First-principles data

Zn3SiSe2F6 (P-3m1)
functional: DFT-LDA
hole mass (harmonic mean over directions): 2.683 m_e

Na2BrI, 2D sheet
functional: HSEsol
calculated smallest direct gap: 5.120 eV

SnGa2Al2O8 (C2/m)
functional: MACE-MPA-0 (machine-learned potential)
formation energy: -2.39 eV/atom

Li2Ba2AsBi (P-6m2)
functional: DFT (r2SCAN)
hole mass (harmonic mean over directions): 0.271 m_e

CoPdSi2 (P4mm)
functional: DFT-LDA
density of states within about 0.2 eV of the Fermi level: 0.486 states/eV per atom
mean Fermi velocity: 3.577 10⁵ m/s

Ni10SnSiSe4 (Cmmm), -2.4% uniaxial strain along [001]
functional: rev-vdW-DF2
volume: 14.6 Å³/atom

Ga4Fe9GdB (I4/mcm)
functional: PBE+U
magnetic moment: 0.62 μB/atom

PbSi7C3Ge5 (R3m), external pressure of 8 GPa
functional: OFR2
density of states within about 0.4 eV of the Fermi level: 0.116 states/eV per atom

Ag5Al7 (Amm2)
functional: MACE-MPA-0 (machine-learned potential)
bulk modulus: 80 GPa

Ru4CoAu4 (I4/mmm), -3.6% biaxial strain in the (100) plane
functional: optB88-vdW
magnetic moment: 0.30 μB/atom

PtSn2S6 (C2/m)
functional: r2SCAN+D3(BJ)
electron effective mass: 0.46 m_e

AgSr2O2I (R-3m), using the Sr2AgO2Br cell parameters
functional: DFT (PBEsol)
onset of strong absorption (10 per μm): 3.107 eV
reflectance at 589 nm: 16.42 %
refractive index at 589 nm: 2.363
extinction coefficient at 589 nm: 0.000
refractive index at 193 nm: 2.351
extinction coefficient at 193 nm: 1.096

RuCo3Y2Ge4 (P-4m2)
functional: PBEsol+SOC
remark: doubtful
density of states within about 0.2 eV of the Fermi level: 0.540 states/eV per atom

C24H16F4I2N2 (P-1), under uniaxial strain of +2.4% in the [010] direction, other dimensions fixed
functional: rVV10
mean distance to the nearest neighbour: 1.244 Å
shortest distance from C to its first shell of neighbours: 1.088 Å
longest distance from C to its first shell of neighbours: 1.511 Å

GaInPAs (Cm), +1% [001] uniaxial strain
functional: DFT (r2SCAN)
calculated band gap: 0.48 eV

CuNi2Pd4Co (P4mm), under biaxial strain of -1% in the (001) plane
functional: DFT (r2SCAN)
volume: 13.0 Å³/atom

Sc3Se2S2 (C2/m), -1% [010] uniaxial strain
functional: PET-OMat-S (machine-learned potential)
energy relative to the unstrained cell: 0.669 meV/atom
uniaxial stress, positive in tension: -0.925 GPa

C3H12GaN (R3m)
functional: rVV10
remark: doubtful
electron effective mass: 2.17 m_e

BiY3O6 (R-3)
functional: hybrid DFT (HSE06)
calculated band gap: 3.87 eV

BiCu2SbS2Cl4 (Amm2)
functional: BEEF-vdW
remark: doubtful: it includes the strain energy of another functional's geometry
formation energy: -0.63 eV/atom

SrTiNiAs2 (I-4m2)
functional: DFT (r2SCAN)
density of states within about 0.4 eV of the Fermi level: 0.354 states/eV per atom

SnPbMg2Se4 (P2/m), using the Mg2PbSnS4 cell parameters
functional: M06-SX
calculated band gap: 0.53 eV

BiCdBaBr (P4/nmm)
functional: DFT (PBEsol)
volume: 31.3 Å³/atom

Cr4CoRh (F-43m)
functional: DFT (r2SCAN)
formation energy: 0.35 eV/atom

Sn2Mn3 (Pnma), under biaxial strain of -1.5% in the (001) plane
functional: PET-OMat-S (machine-learned potential)
volume: 16.8 Å³/atom

MoNb2O8 (Cmm2)
functional: hybrid DFT (HSE06)
calculated band gap: 2.64 eV

CoPt2Cu5 (I4/mmm), on the lattice of CoPt2Ni5
functional: DFT (r2SCAN)
remark: doubtful
spin polarisation near the Fermi level: -12.56 %

Ta3Nb2CN4 (P3m1)
functional: PET-OMat-S (machine-learned potential)
lowest optical phonon at the zone centre (negative if imaginary): 79.45 cm⁻¹

SnMoNbC (P-3m1)
functional: PET-OMAD-S (machine-learned potential)
remark: without LO-TO splitting
highest zone-center phonon: 631 cm-1

SnGeSi2O8 (Pm)
functional: DFT (r2SCAN)
volume: 9.2 Å³/atom

Ga2AgPd (P4/mmm), using the PdCuGa2 cell parameters
functional: HSE03
calculated band gap: 0.00 eV

InNi2Pd (P4/mmm)
functional: PET-OMat-S (machine-learned potential)
formation energy: -0.16 eV/atom